Simulation summary

detailed balance with unit sticking on RPBE//rev-vdW-DF2 predicts that MoOBr2 adsorbed on Mo(111) (remark: the same calculation in rev-vdW-DF2 missed its lab check on binding energies) has a log₁₀ of the desorption rate coefficient in s⁻¹ at 200 °C of -33.6, a log₁₀ of the desorption rate coefficient in s⁻¹ at 300 °C of -24.5 and a log₁₀ of the desorption rate coefficient in s⁻¹ at 400 °C of -18.1.